Calculated properties

Ca5Y4Os3O18 (Pc) / r2SCAN meta-GGA / volume: 12.8 Å^3/atom
Ca7Cu8NiO16 (Amm2) / HSE06 hybrid DFT / ΔEf: -1.71 eV/atom
SnNi₂NaTe₂ (No. 194) / r2SCAN meta-GGA / volume: 21.6 Å^3/atom
Cu3SbS3 (P213) / r2SCAN+rVV10 / shear modulus: 11 GPa / Young's modulus of elasticity: 30 GPa